Li2Ga2TeSe3 (Fmm2) by PET-OMat-S (machine-learned potential) → speed of sound (shear waves, polycrystal) 2.014 km s⁻¹, Debye temperature from elastic constants 228.0 K
Zr$_{3}$HfCN$_{3}$ (R3m), neutral missing N atom (site 1 of 3), 32-atom supercell by PBEsol → DOS within ~0.4 eV of E$_{F}$ 0.273 states/eV per atom
FeSb$_{2}$ (Pnnm), (001) face, 4.7 Å thin film by PBEsol (remark: doubtful) → mean nearest-neighbor separation 2.325 angstrom, separation of the film's two opposite outermost atomic planes 2.999 angstrom, shortest interatomic contact 1.945 angstrom
Ga$_{2}$AlLi$_{3}$S$_{3}$Se$_{3}$ (Cm), (010) face, 11.0 Å thin film by r2SCAN → valence band maximum below the vacuum level 6.02 eV